First-principles data

* RbUTaO6 in Imma: r2SCAN electrons per atom (filled shells, Rb 4p) 6.0, band centre from the valence band top (filled shells, Rb 4p) -9.49 eV, electrons per atom (filled shells, U 6d) 1.7, band centre from the valence band top (filled shells, U 6d) -3.32 eV, electrons per atom (filled shells, U 5f) 2.4, band centre from the valence band top (filled shells, U 5f) -2.04 eV
* BaSi(AsO4)2 in #12: r2SCAN electrons per atom (filled shells, Ba 5p) 6.0, band centre from the valence band top (filled shells, Ba 5p) -10.20 eV, electrons per atom (filled shells, Si 3p) 0.9, band centre from the valence band top (filled shells, Si 3p) -6.25 eV, electrons per atom (filled shells, As 4s) 0.5, band centre from the valence band top (filled shells, As 4s) -9.03 eV
* SrAg2InSe4 in #121: r2SCAN+rVV10 electrons per atom (filled shells, Ag 4d) 9.7, band centre from the Fermi level (filled shells, Ag 4d) -4.18 eV, electrons per atom (filled shells, In 5s) 1.0, band centre from the Fermi level (filled shells, In 5s) -6.40 eV, electrons per atom (filled shells, In 5p) 1.7, electrons per atom (filled shells, Se 4p) 4.8
* MnPdRhO6 in #163: r2SCAN electrons per atom (filled shells, O 2p) 4.8, band centre from the Fermi level (filled shells, O 2p) -4.08 eV
* TiTaN in P3m1: r2SCAN electrons per atom (filled shells, Ti 3d) 2.7, band centre from the Fermi level (filled shells, Ti 3d) -2.48 eV, electrons per atom (filled shells, Ta 5d) 3.7, band centre from the Fermi level (filled shells, Ta 5d) -2.91 eV, electrons per atom (filled shells, N 2p) 4.1, band centre from the Fermi level (filled shells, N 2p) -6.19 eV
* La2Pd2Au in #127: r2SCAN electrons per atom (filled shells, La 5d) 2.1, band centre from the Fermi level (filled shells, La 5d) -2.48 eV, electrons per atom (filled shells, La 4f) 0.2, band centre from the Fermi level (filled shells, La 4f) -2.48 eV, electrons per atom (filled shells, Pd 4d) 9.2, band centre from the Fermi level (filled shells, Pd 4d) -3.38 eV
* FeHfBr6 in #15: r2SCAN+U+rVV10 electrons per atom (filled shells, Fe 3d) 6.2, band centre from the valence band top (filled shells, Fe 3d) -3.56 eV, electrons per atom (filled shells, Hf 5d) 2.5, electrons per atom (filled shells, Br 4p) 5.4, band centre from the valence band top (filled shells, Br 4p) -2.05 eV
* CsAg2IrCl8 in P-1: r2SCAN+rVV10 electrons per atom (filled shells, Cl 3p) 5.4, band centre from the Fermi level (filled shells, Cl 3p) -2.83 eV
* Ni4PdIn in F-43m: r2SCAN electrons per atom (filled shells, Ni 3d) 8.9, band centre from the Fermi level (filled shells, Ni 3d) -1.82 eV, electrons per atom (filled shells, Pd 4d) 9.4, band centre from the Fermi level (filled shells, Pd 4d) -3.00 eV, electrons per atom (filled shells, In 5s) 1.2, band centre from the Fermi level (filled shells, In 5s) -7.08 eV
* Hf3NbFe8 in #160: r2SCAN electrons per atom (filled shells, Hf 5d) 3.2, band centre from the Fermi level (filled shells, Hf 5d) -2.51 eV, electrons per atom (filled shells, Nb 4d) 4.3, band centre from the Fermi level (filled shells, Nb 4d) -2.56 eV, electrons per atom (filled shells, Fe 3d) 6.7, band centre from the Fermi level (filled shells, Fe 3d) -2.62 eV
* Mg3Ni2AuIn3 in #189: r2SCAN electrons per atom (filled shells, Ni 3d) 9.0, band centre from the Fermi level (filled shells, Ni 3d) -1.53 eV, electrons per atom (filled shells, Au 5d) 9.7, band centre from the Fermi level (filled shells, Au 5d) -5.54 eV, electrons per atom (filled shells, In 5s) 1.4, band centre from the Fermi level (filled shells, In 5s) -5.94 eV
* Cu2V2O7 in #12: r2SCAN+U electrons per atom (filled shells, Cu 3d) 9.1, band centre from the valence band top (filled shells, Cu 3d) -3.04 eV, electrons per atom (filled shells, V 3d) 2.9, band centre from the valence band top (filled shells, V 3d) -3.29 eV, electrons per atom (filled shells, O 2p) 4.9, band centre from the valence band top (filled shells, O 2p) -2.44 eV
* RhAu4 in I4/m: r2SCAN electrons per atom (filled shells, Rh 4d) 8.6, band centre from the Fermi level (filled shells, Rh 4d) -1.45 eV, electrons per atom (filled shells, Au 5d) 9.7, band centre from the Fermi level (filled shells, Au 5d) -4.26 eV
* CsKMoSe4 in #11: r2SCAN+rVV10 electrons per atom (filled shells, Cs 5p) 6.0, band centre from the valence band top (filled shells, Cs 5p) -7.83 eV, electrons per atom (filled shells, K 3p) 6.0, band centre from the valence band top (filled shells, K 3p) -13.28 eV, electrons per atom (filled shells, Mo 4d) 5.0, electrons per atom (filled shells, Se 4p) 4.6
* BaAg2Se2 in C2/c: r2SCAN+rVV10 electrons per atom (filled shells, Ag 4d) 9.8, band centre from the valence band top (filled shells, Ag 4d) -3.80 eV, electrons per atom (filled shells, Ba 5p) 6.0, band centre from the valence band top (filled shells, Ba 5p) -13.00 eV, electrons per atom (filled shells, Se 4p) 5.2, band centre from the valence band top (filled shells, Se 4p) -2.43 eV
* Na2UO2(BO3) in Cmcm: r2SCAN+U electrons per atom (filled shells, O 2p) 4.8, band centre from the valence band top (filled shells, O 2p) -3.80 eV
* KUO2(SO4)(OH)·H2O in P21/c: r2SCAN electrons per atom (filled shells, K 3p) 6.0, band centre from the valence band top (filled shells, K 3p) -10.68 eV, electrons per atom (filled shells, U 6d) 1.7, band centre from the valence band top (filled shells, U 6d) -3.31 eV, electrons per atom (filled shells, U 5f) 2.6, band centre from the valence band top (filled shells, U 5f) -1.60 eV
* Sc3Ir2Ga3 in #189: r2SCAN electrons per atom (filled shells, Sc 3d) 1.8, band centre from the Fermi level (filled shells, Sc 3d) -2.43 eV, electrons per atom (filled shells, Ir 5d) 8.1, band centre from the Fermi level (filled shells, Ir 5d) -2.80 eV, electrons per atom (filled shells, Ga 4s) 1.2, band centre from the Fermi level (filled shells, Ga 4s) -6.42 eV
* AgSn2SbTe4 in #10: r2SCAN+rVV10 electrons per atom (filled shells, Ag 4d) 9.9, band centre from the Fermi level (filled shells, Ag 4d) -4.26 eV, electrons per atom (filled shells, Sn 5s) 1.8, band centre from the Fermi level (filled shells, Sn 5s) -6.46 eV, electrons per atom (filled shells, Sn 5p) 2.0, electrons per atom (filled shells, Sb 5s) 1.9
* Rb3KNp2Te6 in #12: r2SCAN+rVV10 electrons per atom (filled shells, Rb 4p) 6.0, band centre from the valence band top (filled shells, Rb 4p) -11.07 eV, electrons per atom (filled shells, K 3p) 6.0, band centre from the valence band top (filled shells, K 3p) -13.16 eV, electrons per atom (filled shells, Np 6d) 2.3, electrons per atom (filled shells, Np 5f) 4.0
* NiMnSbO6 in #163: r2SCAN+U electrons per atom (filled shells, Ni 3d) 8.1, band centre from the Fermi level (filled shells, Ni 3d) -2.85 eV, electrons per atom (filled shells, Mn 3d) 4.8, band centre from the Fermi level (filled shells, Mn 3d) -4.16 eV, electrons per atom (filled shells, Sb 5s) 0.7, band centre from the Fermi level (filled shells, Sb 5s) -8.14 eV
* Rb2AgAlSb2 in #72: r2SCAN+rVV10 electrons per atom (filled shells, Rb 4p) 6.0, band centre from the valence band top (filled shells, Rb 4p) -12.26 eV, electrons per atom (filled shells, Ag 4d) 9.9, band centre from the valence band top (filled shells, Ag 4d) -4.27 eV, electrons per atom (filled shells, Al 3p) 2.0, electrons per atom (filled shells, Sb 5s) 1.6
* CuPd3O8 in #12: r2SCAN+rVV10 electrons per atom (filled shells, Cu 3d) 8.9, band centre from the valence band top (filled shells, Cu 3d) -3.96 eV, electrons per atom (filled shells, Pd 4d) 7.8, band centre from the valence band top (filled shells, Pd 4d) -3.96 eV, electrons per atom (filled shells, O 2p) 4.7, band centre from the valence band top (filled shells, O 2p) -3.48 eV
* RaYbSi4N7 in #186: r2SCAN electrons per atom (filled shells, Yb 5d) 1.4, band centre from the valence band top (filled shells, Yb 5d) -3.29 eV, electrons per atom (filled shells, Yb 4f) 13.1, band centre from the valence band top (filled shells, Yb 4f) -1.66 eV, electrons per atom (filled shells, Si 3p) 1.1, band centre from the valence band top (filled shells, Si 3p) -4.85 eV